r2SCAN meta-GGA gives an extra Pd atom in amorphous Ti35Al15N50 (relaxed from the largest voids, mean over sites) (remark: a learned potential made the glass) a q_Bader(Pd) at the lowest-barrier saddle point of -0.47 e, a Pd Bader volume in the transition state for the lowest-barrier migration hop of 19.6 Å³, a magnetic moment on Pd at the transition state for the lowest-energy-barrier hop of 0 μB and a shortest interatomic distance to Pd at the saddle point of the minimum-barrier jump of 2.20 angstrom.
r2SCAN meta-GGA gives Pd migration by the interstitial mechanism in RhSi (Pnma) (axes b < a < c) a Q_Bader(Pd), lowest-energy state of -0.61 e, a local magnetic moment on Pd in the most stable configuration of 0 μB, a ground-state relaxation volume of 21.9 Å³, a shortest Pd-Si distance in the lowest-energy state of 2.34 angstrom and a shortest Pd-Rh distance in the lowest-energy state of 2.59 angstrom.
r²SCAN on r²SCAN+rVV10 geometries gives a surface Pd atom (bonded to H and 9 Pd, and to Si of the adsorbate; 0.1 Å above the adsorbate-free surface's top heavy atom) beside reacted SiH4 (split into SiH (on Pd) and 3 × H (on Pd)) on bare Pd(111) (coverage 0.95 per nm²) (remark: other products may be lower) a Bader charge on Pd in the ground state of -0.33 e and a QTAIM charge of Pd in the presence of the core hole, including the hole's charge of -0.05 e.